Computed values

In6Se7 (P21/m, No. 11) (pressure: 1 GPa) was studied in GGA-PBEsol, where its distance from Se to its farthest first-shell neighbor equals 3.074 Å and its (V − V0)/V0 equals -2.310 %.